Computed values

monoclinic ordered Y3Sc0.5In0.5N4 (space group C2/m, monoclinic), shear strain of +1.8% between the [001] and [010] directions | PBE | average nearest-neighbor distance ⟨d_NN⟩: 2.382 Å | shortest N–neighbor distance in the first coordination shell: 2.323 Å | longest N–X distance (X = first-shell neighbor): 2.466 Å
TaNb3S8 (space group P3m1), on the lattice of TaNb3Se8 | PBE+D3(BJ) | average nearest-neighbor distance ⟨d_NN⟩: 2.500 Å | average distance from the S site to its 3 nearest neighbors: 2.501 Å
rhombohedral ordered GaP0.6As0.4 (space group R3m, rhombohedral), +2.4% (0001) biaxial strain, out-of-plane dimension fixed | PBE | average nearest-neighbor distance ⟨d_NN⟩: 2.432 Å | shortest P–neighbor distance in the first coordination shell: 2.401 Å | longest P–X distance (X = first-shell neighbor): 2.460 Å
LuAl3C3 (space group P63/mmc), on the lattice of ScAl3C3 | PBEsol | average nearest-neighbor distance ⟨d_NN⟩: 2.050 Å | average distance from the Lu site to its 6 nearest neighbors: 2.440 Å
tetragonal BaCaLuAsO6 (space group P42/mmc, tetragonal), +2% (001) biaxial strain, out-of-plane dimension fixed | PBE | average nearest-neighbor distance ⟨d_NN⟩: 2.115 Å | shortest As–neighbor distance in the first coordination shell: 1.863 Å | longest As–X distance (X = first-shell neighbor): 1.908 Å
zinc-blende ZnTe, +2.4% (001) biaxial strain, out-of-plane dimension fixed | PBEsol | average nearest-neighbor distance ⟨d_NN⟩: 2.670 Å | shortest Te–neighbor distance in the first coordination shell: 2.670 Å | longest Te–X distance (X = first-shell neighbor): 2.670 Å
NiAs-type MoN (space group P63/mmc), +2.25% biaxial strain in the (10-10) plane, other dimensions held | PBE | average nearest-neighbor distance ⟨d_NN⟩: 2.210 Å | shortest N–neighbor distance in the first coordination shell: 2.210 Å | longest N–X distance (X = first-shell neighbor): 2.217 Å
tetragonal YAg2GaH8 (space group I-4, tetragonal) | PBEsol (remark: doubtful) | average nearest-neighbor distance ⟨d_NN⟩: 1.809 Å | cell parameter a: 4.817 Å | c: 10.34 Å | average distance from the Ga site to its 4 nearest neighbors: 1.668 Å
orthorhombic ordered Ta0.5Nb0.5P (space group Imm2, orthorhombic), +3% (001) biaxial strain, out-of-plane dimension fixed | PBEsol | average nearest-neighbor distance ⟨d_NN⟩: 2.555 Å | shortest P–neighbor distance in the first coordination shell: 2.555 Å | longest P–X distance (X = first-shell neighbor): 2.584 Å
cubic ordered Mg0.75Zn0.25O (space group Pm-3m, cubic), shear strain of +3.6% between the [001] and [110] directions | PBE | average nearest-neighbor distance ⟨d_NN⟩: 2.137 Å | shortest Mg–neighbor distance in the first coordination shell: 2.137 Å | longest Mg–X distance (X = first-shell neighbor): 2.137 Å
orthorhombic K2BiSbF12 (space group Cmmm, orthorhombic), under uniaxial strain of +3% in the [100] direction, other dimensions fixed | PBEsol | average nearest-neighbor distance ⟨d_NN⟩: 2.046 Å
PbPtSe4, sheet, at the lattice parameters of SnPtSe4 | PBE | average nearest-neighbor distance ⟨d_NN⟩: 2.576 Å | vertical distance between the top and bottom atoms: 3.176 Å | average distance from the Pb site to its 6 nearest neighbors: 2.803 Å
MoAl3 (space group P4/mmm), on the lattice of CoAl3 | r2SCAN | average nearest-neighbor distance ⟨d_NN⟩: 2.669 Å | average distance from the Mo site to its 12 nearest neighbors: 2.698 Å
orthorhombic Ta2VTiSi4 (space group Pmm2, orthorhombic), shear strain of +2.25% between the [010] and [001] directions | r2SCAN | average nearest-neighbor distance ⟨d_NN⟩: 2.573 Å | shortest V–neighbor distance in the first coordination shell: 2.534 Å | longest V–X distance (X = first-shell neighbor): 3.061 Å
rhombohedral TiSn3S8 (space group R-3m, rhombohedral), under uniaxial strain of +2% in the [1-100] direction, other dimensions fixed | r2SCAN | average nearest-neighbor distance ⟨d_NN⟩: 2.515 Å | shortest Sn–neighbor distance in the first coordination shell: 2.569 Å | longest Sn–X distance (X = first-shell neighbor): 2.592 Å
GeS (germanium monosulfide), sheet, +0.5% in-plane biaxial strain | PBE | average nearest-neighbor distance ⟨d_NN⟩: 2.422 Å | vertical distance between the top and bottom atoms: 2.559 Å | shortest S–neighbor distance in the first coordination shell: 2.422 Å | longest S–X distance (X = first-shell neighbor): 2.475 Å
monoclinic ordered Co2Hf0.5Zr0.5Si2 (space group C2/m, monoclinic), shear strain of +5.4% between the [001] and [010] directions | PBE | average nearest-neighbor distance ⟨d_NN⟩: 2.353 Å | shortest Hf–neighbor distance in the first coordination shell: 2.823 Å | longest Hf–X distance (X = first-shell neighbor): 3.052 Å
rhombohedral PbY2ZrO6 (space group R32, rhombohedral), at the lattice parameters of PbSc2ZrO6 | PBEsol | average nearest-neighbor distance ⟨d_NN⟩: 2.045 Å | average distance from the Y site to its 6 nearest neighbors: 2.125 Å
orthorhombic SrSnO3 (space group Pnma), +2% uniaxial strain along [010], other dimensions held | PBE | average nearest-neighbor distance ⟨d_NN⟩: 2.191 Å | shortest Sr–neighbor distance in the first coordination shell: 2.538 Å | longest Sr–X distance (X = first-shell neighbor): 2.905 Å
t-barium tetrafluorostannate, -2.4% (001) biaxial strain, out-of-plane dimension fixed | PBE+D3(BJ) | average nearest-neighbor distance ⟨d_NN⟩: 2.331 Å | shortest Sn–neighbor distance in the first coordination shell: 2.116 Å | longest Sn–X distance (X = first-shell neighbor): 2.249 Å
monoclinic GeMgO2 (space group P21/m, monoclinic), at the lattice parameters of SnMgO2 | PBEsol | average nearest-neighbor distance ⟨d_NN⟩: 1.998 Å | average distance from the Ge site to its 4 nearest neighbors: 2.066 Å
tetragonal CsScF4 (space group I-4m2, tetragonal) | PBEsol (remark: doubtful) | average nearest-neighbor distance ⟨d_NN⟩: 2.096 Å | cell parameter a: 8.108 Å | c: 3.700 Å | average distance from the Sc site to its 4 nearest neighbors: 1.914 Å
HfSnSe4, sheet | PBEsol | average nearest-neighbor distance ⟨d_NN⟩: 2.671 Å | vertical distance between the top and bottom atoms: 3.177 Å | cell parameter a: 3.691 Å | b: 6.668 Å | average distance from the Hf site to its 6 nearest neighbors: 2.664 Å
VZrSe4, sheet, +2.4% in-plane biaxial strain | PBE | average nearest-neighbor distance ⟨d_NN⟩: 2.590 Å | vertical distance between the top and bottom atoms: 3.166 Å | shortest V–neighbor distance in the first coordination shell: 2.563 Å | longest V–X distance (X = first-shell neighbor): 2.581 Å
monoclinic GdGa3O6 (space group Cm, monoclinic), at the lattice parameters of InGa3O6 | PBEsol | average nearest-neighbor distance ⟨d_NN⟩: 1.879 Å | average distance from the Gd site to its 6 nearest neighbors: 2.234 Å
TaOBrI, sheet | PBE (remark: doubtful) | average nearest-neighbor distance ⟨d_NN⟩: 2.345 Å | average distance from the Ta site to its first coordination shell: 1.945 Å
rhombohedral HfTaCSi (space group R3m, rhombohedral), at the lattice parameters of HfMoCSi | PBEsol | average nearest-neighbor distance ⟨d_NN⟩: 2.306 Å | average distance from the Ta site to its 3 nearest neighbors: 2.176 Å
tetragonal Cs2CuAlCl6 (space group P4/mmm, tetragonal), at the lattice parameters of Cs2CuAlBr6 | PBE | average nearest-neighbor distance ⟨d_NN⟩: 2.708 Å | average distance from the Cl site to its first coordination shell: 2.551 Å
orthorhombic SnSi2 (space group Imma, orthorhombic), shear strain of +4.5% between the [100] and [001] directions | PBE | average nearest-neighbor distance ⟨d_NN⟩: 2.452 Å | shortest Sn–neighbor distance in the first coordination shell: 2.618 Å | longest Sn–X distance (X = first-shell neighbor): 2.819 Å
β-MnO2 (space group P42/mnm), +2.4% biaxial strain in the (001) plane, other dimensions held | PBEsol | average nearest-neighbor distance ⟨d_NN⟩: 1.881 Å | shortest O–neighbor distance in the first coordination shell: 1.881 Å | longest O–X distance (X = first-shell neighbor): 1.925 Å
MoO3 (space group Pm-3m), on the lattice of ReO3 | PBE | average nearest-neighbor distance ⟨d_NN⟩: 1.885 Å | average distance from the Mo site to its 6 nearest neighbors: 1.885 Å
orthorhombic Ba3ZrTi2O9 (space group Pmm2, orthorhombic), under uniaxial strain of +2% in the [001] direction, other dimensions fixed | r2SCAN | average nearest-neighbor distance ⟨d_NN⟩: 2.126 Å | shortest O–neighbor distance in the first coordination shell: 1.815 Å | longest O–X distance (X = first-shell neighbor): 2.157 Å